HSE06 on r2SCAN geometries predicts that the Se vacancy at the Se core of the 30° Shockley partial in SeZn in F-43m, no. 216 (b = (1/6)⟨112⟩, line along ⟨110⟩, gliding on (111), most stable core structure found, 16.0 Å of dislocation line per defect) (remark: the same calculation in r2SCAN missed its lab check in Si) has a defect–dislocation binding energy for q = 0, positive for attraction of 1.36 eV.